Relaxed structures from a DFT study of Ag on Si's site in SiGe (F-43m); an ordered alloy

They can include metastable forms, forms that only their symmetry keeps from distorting, and reference structures, such as a clean host or a free molecule. Many lattices were held, and may come from another functional. Learned potentials proposed many of the starting structures, and made any amorphous part.

A supercell with the defect (1 Ag, 108 Ge and 107 Si atoms, charge +1, net moment 2 μB), relaxed in HSE06:
216
Lattice="-0.0001 0 -16.6403 16.6402 0 0.0001 0 -16.6402 0" pbc="T T T"
Ge 11.085 -16.637 -16.637
Ge 16.516 -16.592 -16.574
Ge 13.841 -13.844 -16.635
Ge 11.085 -11.085 -16.636
Ge 2.775 -8.323 -16.639
Ge 8.322 -8.331 -16.636
Ge 13.869 -8.322 -16.638
Ge 0.015 -5.553 -16.629
Ge 5.571 -5.569 -16.634
Ge 11.086 -5.549 -16.637
Ge 2.847 -2.865 -16.566
Ge 8.322 -2.775 -16.639
Ge 13.843 -2.766 -16.627
Si 1.383 -15.264 -15.254
Si 6.932 -15.255 -15.255
Si 12.473 -15.251 -15.252
Si 4.153 -12.491 -15.26
Si 9.703 -12.478 -15.254
Si 15.251 -12.478 -15.256
Si 1.386 -9.708 -15.254
Si 6.931 -9.712 -15.253
Si 12.479 -9.706 -15.252
Si 4.161 -6.935 -15.253
Si 9.704 -6.938 -15.251
Si 6.938 -4.162 -15.252
Si 9.705 -1.387 -15.252
Si 15.253 -6.935 -15.25
Si 1.391 -4.179 -15.222
Si 12.468 -4.166 -15.245
Si 4.178 -1.388 -15.234
Si 15.215 -1.394 -15.212
Ge 5.542 -13.871 -13.871
Ge 11.086 -13.863 -13.866
Ge 16.624 -13.866 -13.863
Ge 2.772 -11.099 -13.872
Ge 8.318 -11.095 -13.867
Ge 13.865 -11.092 -13.865
Ge 0.001 -8.322 -13.865
Ge 5.546 -8.325 -13.867
Ge 11.093 -8.321 -13.865
Ge 8.322 -5.551 -13.864
Ge 13.867 -5.546 -13.865
Ge -0.001 -2.774 -13.855
Ge 11.085 -2.773 -13.862
Ge 2.767 -0.011 -13.867
Ge 8.318 -0.001 -13.868
Ge 13.835 -16.632 -13.837
Ge 2.78 -5.569 -13.842
Ge 5.566 -2.783 -13.847
Si 4.158 -15.255 -12.482
Si 9.702 -15.252 -12.481
Si 15.249 -15.254 -12.474
Si 1.388 -12.479 -12.479
Si 6.931 -12.481 -12.482
Si 12.478 -12.479 -12.481
Si 4.16 -9.712 -12.483
Si 9.706 -9.707 -12.48
Si 15.252 -9.705 -12.48
Si 1.384 -6.948 -12.467
Si 6.933 -6.936 -12.481
Si 12.48 -6.934 -12.478
Si 4.162 -4.162 -12.475
Si 9.706 -4.163 -12.478
Si 15.251 -4.163 -12.475
Si 1.385 -1.388 -12.473
Si 6.945 -1.383 -12.469
Si 12.46 -1.39 -12.462
Ge 11.078 -16.633 -11.085
Ge 2.772 -13.867 -11.096
Ge 8.317 -13.865 -11.096
Ge 13.862 -13.86 -11.091
Ge 5.547 -11.095 -11.096
Ge 11.092 -11.092 -11.093
Ge 16.635 -11.091 -11.094
Ge 2.777 -8.331 -11.091
Ge 8.321 -8.322 -11.093
Ge 13.866 -8.319 -11.092
Ge 5.55 -5.551 -11.092
Ge 0.001 -5.549 -11.092
Ge 11.095 -5.548 -11.092
Ge 2.775 -2.775 -11.092
Ge 8.326 -2.78 -11.089
Ge 13.865 -2.774 -11.091
Ge -0.001 0.002 -11.091
Ge 5.545 -0.001 -11.096
Si 1.386 -15.251 -9.709
Si 6.933 -15.252 -9.711
Si 12.476 -15.25 -9.708
Si 4.16 -12.478 -9.71
Si 9.706 -12.479 -9.707
Si 15.251 -12.475 -9.707
Si 1.387 -9.705 -9.706
Si 6.934 -9.707 -9.708
Si 12.481 -9.705 -9.705
Si 4.163 -6.939 -9.71
Si 9.708 -6.933 -9.706
Si 15.255 -6.933 -9.704
Si 1.388 -4.162 -9.709
Si 6.937 -4.163 -9.708
Si 12.481 -4.16 -9.704
Si 4.162 -1.387 -9.709
Si 9.708 -1.387 -9.706
Si 15.251 -1.385 -9.708
Ge 2.776 -16.637 -8.329
Ge 8.328 -16.633 -8.334
Ge 13.864 -16.636 -8.327
Ge 0 -13.86 -8.328
Ge 5.548 -13.863 -8.328
Ge 11.093 -13.863 -8.32
Ge 2.778 -11.086 -8.328
Ge 8.321 -11.092 -8.322
Ge 13.866 -11.09 -8.318
Ge 5.549 -8.321 -8.32
Ge 11.094 -8.318 -8.32
Ge 16.637 -8.318 -8.317
Ge 2.777 -5.55 -8.329
Ge 8.322 -5.548 -8.319
Ge 13.866 -5.548 -8.319
Ge 0.001 -2.772 -8.329
Ge 5.552 -2.773 -8.33
Ge 11.092 -2.776 -8.321
Si 6.951 -1.391 -6.953
Si 4.162 -15.252 -6.939
Si 9.705 -15.25 -6.937
Si 15.248 -15.243 -6.945
Si 1.382 -12.465 -6.948
Si 6.933 -12.479 -6.935
Si 12.48 -12.476 -6.933
Si 4.161 -9.706 -6.934
Si 9.708 -9.705 -6.933
Si 15.255 -9.704 -6.929
Si 1.399 -6.931 -6.933
Si 6.936 -6.934 -6.934
Si 12.484 -6.931 -6.93
Si 4.169 -4.166 -6.947
Si 9.71 -4.16 -6.932
Si 15.259 -4.152 -6.935
Si 1.388 -1.384 -6.946
Si 12.472 -1.372 -6.941
Ge 0.003 -16.628 -5.571
Ge 5.575 -16.633 -5.577
Ge 8.322 -13.861 -5.551
Ge 2.778 -13.844 -5.573
Ge 2.787 -2.767 -5.572
Ge 13.849 -2.78 -5.565
Ge 11.087 -16.636 -5.549
Ge 13.866 -13.864 -5.548
Ge 0 -11.093 -5.545
Ge 5.549 -11.092 -5.549
Ge 11.095 -11.09 -5.548
Ge 2.776 -8.322 -5.545
Ge 8.322 -8.319 -5.548
Ge 13.869 -8.317 -5.545
Ge 5.549 -5.547 -5.547
Ge 11.095 -5.548 -5.547
Ge 16.635 -5.545 -5.549
Ge 8.322 -2.774 -5.549
Si 6.938 -15.254 -4.164
Si 1.384 -15.23 -4.19
Si 12.469 -15.243 -4.165
Si 4.158 -12.479 -4.162
Si 9.706 -12.475 -4.162
Si 15.254 -12.481 -4.16
Si 1.388 -9.707 -4.16
Si 6.934 -9.705 -4.161
Si 12.484 -9.704 -4.158
Si 4.164 -6.935 -4.161
Si 9.71 -6.932 -4.159
Si 15.263 -6.929 -4.151
Si 1.423 -4.151 -4.158
Si 6.938 -4.163 -4.162
Si 12.479 -4.152 -4.155
Si 4.201 -1.395 -4.199
Si 9.706 -1.386 -4.163
Si 15.235 -1.349 -4.179
Ge 2.838 -16.593 -2.899
Ge 16.556 -2.826 -2.859
Ge 13.844 -16.628 -2.77
Ge 0.001 -13.869 -2.772
Ge 5.549 -13.869 -2.787
Ge 11.086 -13.86 -2.773
Ge 2.773 -11.093 -2.774
Ge 8.32 -11.091 -2.778
Ge 13.869 -11.093 -2.773
Ge 0.004 -8.324 -2.77
Ge 5.548 -8.322 -2.772
Ge 11.097 -8.317 -2.776
Ge 2.786 -5.554 -2.759
Ge 8.322 -5.549 -2.773
Ge 13.866 -5.543 -2.779
Ge 5.558 -2.775 -2.774
Ge 11.085 -2.771 -2.772
Ge 8.322 0.001 -2.775
Si 4.156 -15.267 -1.389
Si 9.705 -15.251 -1.388
Si 15.224 -15.23 -1.388
Si 1.384 -12.479 -1.39
Si 6.934 -12.48 -1.386
Si 12.465 -12.465 -1.39
Si 4.16 -9.708 -1.387
Si 9.707 -9.705 -1.386
Si 15.253 -9.707 -1.386
Si 1.39 -6.937 -1.384
Si 6.947 -6.947 -1.389
Si 12.482 -6.931 -1.375
Si 4.191 -4.179 -1.382
Si 9.705 -4.162 -1.386
Si 15.258 -4.149 -1.351
Ag 1.422 -1.364 -1.36
Si 6.94 -1.389 -1.388
Si 12.469 -1.383 -1.385
Ge 2.76 -13.88 -0.012
Ge 8.318 -13.867 -0.002
Ge -0.001 -11.093 0
Ge 5.542 -11.099 -0.002
Ge 5.547 -0.012 -0.005

A supercell with the defect (1 Ag, 108 Ge and 107 Si atoms, charge +1), relaxed in HSE06:
216
Lattice="-0.0001 0 -16.6403 16.6402 0 0.0001 0 -16.6402 0" pbc="T T T"
Ge 8.317 -13.874 -16.633
Ge 0.006 -5.547 -16.633
Ge 5.549 -5.544 -16.632
Ge 2.788 -2.762 -16.605
Ge 8.315 -2.774 -16.632
Ge 5.532 -0.013 -16.606
Si 12.469 -15.249 -15.258
Si 9.702 -12.48 -15.254
Si 15.198 -12.422 -15.296
Si 1.381 -9.695 -15.258
Si 12.46 -9.686 -15.269
Si 9.711 -6.938 -15.253
Si 15.252 -6.929 -15.254
Ag 1.44 -15.29 -15.2
Si 6.935 -15.261 -15.247
Si 4.136 -12.504 -15.23
Si 6.924 -9.716 -15.245
Si 4.162 -6.932 -15.25
Si 1.394 -4.163 -15.246
Si 6.962 -4.188 -15.245
Si 12.489 -4.151 -15.244
Si 4.202 -1.429 -15.189
Si 9.704 -1.388 -15.25
Si 15.279 -1.366 -15.226
Ge 13.848 -16.637 -13.871
Ge 5.532 -13.902 -13.855
Ge 11.083 -13.868 -13.868
Ge 16.532 -13.751 -13.884
Ge 2.77 -11.074 -13.871
Ge 8.311 -11.105 -13.864
Ge 13.83 -11.056 -13.867
Ge 0 -8.31 -13.867
Ge 5.548 -8.319 -13.865
Ge 11.089 -8.316 -13.863
Ge 8.34 -5.566 -13.858
Ge 2.784 -5.546 -13.855
Ge 13.876 -5.541 -13.863
Ge 0.036 -2.763 -13.852
Ge 5.591 -2.819 -13.853
Ge 11.092 -2.774 -13.865
Ge 8.318 -0.011 -13.856
Ge 2.832 -0.075 -13.8
Si 9.705 -15.257 -12.479
Si 15.28 -15.278 -12.504
Si 1.414 -12.502 -12.5
Si 6.924 -12.494 -12.482
Si 12.48 -12.483 -12.491
Si 4.165 -9.704 -12.474
Si 9.706 -9.713 -12.483
Si 15.256 -9.706 -12.49
Si 1.39 -6.932 -12.478
Si 6.944 -6.944 -12.474
Si 12.484 -6.934 -12.482
Si 4.178 -4.176 -12.463
Si 9.717 -4.169 -12.474
Si 15.265 -4.153 -12.481
Si 6.948 -1.404 -12.463
Si 12.478 -1.392 -12.475
Si 4.199 -15.318 -12.442
Si 1.451 -1.434 -12.434
Ge 2.787 -13.902 -11.106
Ge 8.315 -13.876 -11.093
Ge 13.88 -13.86 -11.11
Ge 5.544 -11.105 -11.095
Ge 11.092 -11.096 -11.095
Ge 16.633 -11.105 -11.108
Ge 2.775 -8.319 -11.092
Ge 8.324 -8.332 -11.09
Ge 13.869 -8.319 -11.094
Ge 5.559 -5.565 -11.082
Ge 11.103 -5.551 -11.09
Ge 0.008 -5.544 -11.091
Ge 8.338 -2.785 -11.082
Ge 13.877 -2.772 -11.095
Ge 0.035 -0.014 -11.106
Ge 5.589 -0.017 -11.051
Ge 11.092 -0.002 -11.093
Ge 2.789 -2.821 -11.047
Si 1.394 -15.261 -9.704
Si 6.96 -15.263 -9.679
Si 12.489 -15.262 -9.717
Si 4.158 -12.493 -9.714
Si 9.704 -12.484 -9.713
Si 15.262 -12.489 -9.711
Si 1.395 -9.715 -9.715
Si 6.934 -9.715 -9.706
Si 12.481 -9.708 -9.713
Si 4.167 -6.943 -9.697
Si 9.71 -6.937 -9.706
Si 15.256 -6.931 -9.711
Si 1.396 -4.19 -9.678
Si 6.94 -4.167 -9.7
Si 12.487 -4.161 -9.706
Si 4.177 -1.405 -9.692
Si 9.717 -1.393 -9.697
Si 15.266 -1.385 -9.715
Ge 0.006 -13.874 -8.321
Ge 5.548 -13.876 -8.323
Ge 11.095 -13.865 -8.332
Ge 2.776 -11.104 -8.327
Ge 8.319 -11.097 -8.321
Ge 13.864 -11.092 -8.331
Ge 5.55 -8.331 -8.316
Ge 11.094 -8.322 -8.321
Ge 16.638 -8.321 -8.33
Ge 2.783 -5.567 -8.3
Ge 8.324 -5.551 -8.316
Ge 13.869 -5.546 -8.32
Ge 0.009 -2.776 -8.324
Ge 5.559 -2.785 -8.302
Ge 11.103 -2.777 -8.316
Ge 2.784 -0.011 -8.321
Ge 8.339 -0.01 -8.301
Ge 13.877 -0.003 -8.327
Si 4.161 -15.257 -6.935
Si 9.711 -15.254 -6.929
Si 15.252 -15.253 -6.938
Si 1.385 -12.48 -6.938
Si 6.929 -12.483 -6.936
Si 12.474 -12.477 -6.946
Si 4.158 -9.712 -6.934
Si 9.705 -9.709 -6.935
Si 15.25 -9.702 -6.946
Si 1.388 -6.938 -6.929
Si 6.934 -6.937 -6.93
Si 12.481 -6.932 -6.934
Si 4.166 -4.169 -6.923
Si 9.71 -4.161 -6.93
Si 15.257 -4.155 -6.936
Si 1.39 -1.389 -6.935
Si 6.942 -1.393 -6.923
Si 12.485 -1.385 -6.934
Ge 2.772 -13.867 -5.557
Ge 13.858 -13.863 -5.566
Ge 11.089 -11.093 -5.551
Ge 16.635 -11.085 -5.565
Ge 2.777 -8.315 -5.553
Ge 13.865 -8.317 -5.55
Ge 0.001 0.001 -5.557
Ge 11.089 -0.004 -5.551
Ge 8.309 -13.865 -5.545
Ge 5.546 -11.096 -5.548
Ge 8.319 -8.322 -5.545
Ge 5.551 -5.551 -5.536
Ge 11.094 -5.546 -5.545
Ge 16.638 -5.536 -5.546
Ge 2.775 -2.774 -5.547
Ge 8.324 -2.777 -5.535
Ge 13.869 -2.772 -5.548
Ge 5.547 -0.002 -5.547
Si 6.923 -15.262 -4.151
Si 1.382 -15.249 -4.172
Si 12.46 -15.238 -4.179
Si 4.15 -12.482 -4.161
Si 9.693 -12.477 -4.165
Si 15.236 -12.464 -4.185
Si 1.372 -9.685 -4.182
Si 6.927 -9.708 -4.159
Si 12.473 -9.701 -4.166
Si 4.158 -6.933 -4.155
Si 9.705 -6.932 -4.158
Si 15.25 -6.92 -4.165
Si 1.395 -4.152 -4.152
Si 6.934 -4.16 -4.152
Si 12.481 -4.153 -4.159
Si 4.165 -1.392 -4.162
Si 9.706 -1.384 -4.154
Si 15.256 -1.377 -4.16
Ge 2.77 -16.636 -2.792
Ge 5.528 -13.86 -2.759
Ge 11.074 -13.863 -2.781
Ge 16.624 -13.85 -2.812
Ge 2.773 -11.054 -2.813
Ge 8.307 -11.092 -2.775
Ge 13.855 -11.083 -2.783
Ge 5.546 -8.319 -2.771
Ge 11.089 -8.316 -2.774
Ge 16.636 -8.301 -2.783
Ge 2.776 -5.54 -2.763
Ge 8.319 -5.546 -2.77
Ge 13.865 -5.535 -2.775
Ge 5.544 -2.772 -2.762
Ge 11.092 -2.772 -2.771
Ge 16.633 -2.759 -2.761
Ge 8.311 -0.002 -2.762
Ge 13.831 -0.001 -2.809
Si 4.135 -15.278 -1.36
Si 9.702 -15.253 -1.387
Si 15.203 -15.211 -1.439
Si 6.928 -12.489 -1.378
Si 12.456 -12.465 -1.402
Si 1.346 -12.42 -1.446
Si 4.15 -9.706 -1.385
Si 9.693 -9.703 -1.39
Si 15.237 -9.681 -1.403
Si 1.386 -6.929 -1.388
Si 6.929 -6.931 -1.384
Si 12.475 -6.92 -1.39
Si 4.158 -4.153 -1.374
Si 9.704 -4.154 -1.383
Si 15.262 -4.156 -1.378
Si 1.414 -1.367 -1.363
Si 6.924 -1.385 -1.374
Si 12.48 -1.377 -1.383
Ge 16.536 -16.631 -0.107
Ge 2.749 -13.754 -0.109
Ge 13.831 -13.852 -0.015
Ge 5.529 -11.106 -0.007
Ge 11.074 -11.086 -0.004
Ge 16.624 -11.054 -0.017
Ge 2.772 -8.309 0.001
Ge 8.309 -8.322 -0.002
Ge 13.858 -8.301 -0.005
Ge 11.094 -5.535 -0.002
Ge 13.88 -2.758 -0.007
Ge 11.083 0.001 0.001
